First-principles data

PtNiAl2 [I4/mmm], (1 0 0) surface, thickness t = 4.1 Å; LDA; density of states within about 0.2 eV of the Fermi level: 0.543 states/eV per atom
HfZrSe6 [Pm], free-standing 2D crystal, 2 ML; LDA (remark: doubtful); density of states within about 0.2 eV of the Fermi level: 0.143 states/eV per atom
CrFe2 [P-3m1], (10-10) surface, 6.9 Å film; PBEsol; density of states within about 0.2 eV of the Fermi level: 1.290 states/eV per atom; spin polarisation near the Fermi level: 0.64 %; largest spin moment on one atom: 2.263 μB
RuCoNiGe6 [Imm2], (1 1 0) surface, thickness t = 9.8 Å; r2SCAN+rVV10; density of states within about 0.2 eV of the Fermi level: 0.590 states/eV per atom
Pd2GeSi [Pmn2_1], (1 0 0) surface, thickness t = 7.0 Å; PBEsol; density of states within about 0.2 eV of the Fermi level: 0.370 states/eV per atom
Mn3Ir [P63/mmc]; WC; density of states within about 0.2 eV of the Fermi level: 1.063 states/eV per atom
LaIr2Si2 [P4/nmm], (1 0 0) surface, thickness t = 8.4 Å; PBEsol; density of states within about 0.2 eV of the Fermi level: 0.516 states/eV per atom
MoSeTe [Pmn21], sheet, 1 layer; LDA; density of states within about 0.2 eV of the Fermi level: 0.241 states/eV per atom
TiSi (titanium monosilicide) [Cmmm], (1 0 0) surface, thickness t = 9.0 Å; r2SCAN+rVV10; density of states within about 0.2 eV of the Fermi level: 0.712 states/eV per atom
W (wolfram), (1 1 1) surface, thickness t = 3.6 Å; PBEsol; density of states within about 0.2 eV of the Fermi level: 1.681 states/eV per atom
MoC (molybdenum monocarbide), slab cut parallel to the (11-20) plane, roughly 7 angstroms thick; r2SCAN; density of states within about 0.2 eV of the Fermi level: 0.428 states/eV per atom
TiAl [P-6m2], (11-20) surface, 8.5 Å film; PBEsol; density of states within about 0.2 eV of the Fermi level: 0.898 states/eV per atom
LaMn2Si2 [I4/mmm], (1 0 1) surface, thickness t = 3.8 Å; PBE; density of states within about 0.2 eV of the Fermi level: 0.830 states/eV per atom; spin polarisation near the Fermi level: -1.37 %; largest spin moment on one atom: 3.016 μB
V3B2 [P4/mbm], (1 0 0) surface, thickness t = 5.7 Å; LDA; density of states within about 0.2 eV of the Fermi level: 0.938 states/eV per atom
MgAg2La, slab cut parallel to the (110) plane, ≈10-Å-thick layer, indices in the ordered crystal's lattice basis; r2SCAN; density of states within about 0.2 eV of the Fermi level: 0.740 states/eV per atom
Al2Cu [C2/m]; r2SCAN; density of states within about 0.2 eV of the Fermi level: 0.282 states/eV per atom
SnSi [I-4m2], (1 0 0) surface, thickness t = 16.1 Å; PBE+SOC; density of states within about 0.2 eV of the Fermi level: 0.420 states/eV per atom
HfGa2-type TiAl2, (0 0 1) surface, thickness t = 12.1 Å; PBE; density of states within about 0.2 eV of the Fermi level: 0.471 states/eV per atom
Hf4CN [Cmmm], (1 0 0) surface, thickness t = 7.6 Å; LDA; density of states within about 0.2 eV of the Fermi level: 0.740 states/eV per atom
SrSnP, slab cut parallel to the (100) plane, thickness ≈ 9 Å, indices referred to the ordered cell, Ga substituted for the outermost Sn; r2SCAN+rVV10; density of states within about 0.2 eV of the Fermi level: 0.243 states/eV per atom
Au2Cu3 [C2/m], (0 0 1) surface, thickness t = 16.7 Å; PBEsol; density of states within about 0.2 eV of the Fermi level: 0.304 states/eV per atom
ZrTa2C3 [Immm], (0 0 1) surface, thickness t = 9.6 Å; PBE; density of states within about 0.2 eV of the Fermi level: 0.348 states/eV per atom
Mo2C (molybdenum hemicarbide) [Pbcn], (0 1 0) surface, thickness t = 6.1 Å; PBEsol; density of states within about 0.2 eV of the Fermi level: 0.772 states/eV per atom
Fe4Ni [C2/m], (100) surface, 5.7 Å film; PBEsol; density of states within about 0.2 eV of the Fermi level: 1.080 states/eV per atom; spin polarisation near the Fermi level: -57.59 %; largest spin moment on one atom: 2.758 μB
CoAl2 [P2/m], (0 0 1) surface, thickness t = 19.0 Å; LDA; density of states within about 0.2 eV of the Fermi level: 0.591 states/eV per atom
Ba2IrO4, slab cut parallel to the (001) plane, thickness ≈ 13 Å, indices referred to the ordered cell, Pb substituted for the outermost Ba; revPBE; density of states within about 0.2 eV of the Fermi level: 0.600 states/eV per atom
Li3Ga2 [R-3m]; r2SCAN+D3(BJ); density of states within about 0.2 eV of the Fermi level: 0.180 states/eV per atom
NbNi3 [Pmmn], (1 0 0) surface, thickness t = 6.3 Å; PBEsol; density of states within about 0.2 eV of the Fermi level: 0.491 states/eV per atom
PtNi2 [Immm], (0 0 1) surface, thickness t = 11.6 Å; PBEsol; density of states within about 0.2 eV of the Fermi level: 1.663 states/eV per atom; spin polarisation near the Fermi level: -66.67 %; largest spin moment on one atom: 0.822 μB
HfCoGa [P-62m], (10-10) surface, thickness t = 11.9 Å; LDA; density of states within about 0.2 eV of the Fermi level: 0.725 states/eV per atom
PdPtTe2 [C2/m]; PBEsol; density of states within about 0.2 eV of the Fermi level: 0.514 states/eV per atom
HfWN2 [P-6m2], (11-20) surface, thickness t = 5.9 Å; PBE; density of states within about 0.2 eV of the Fermi level: 0.686 states/eV per atom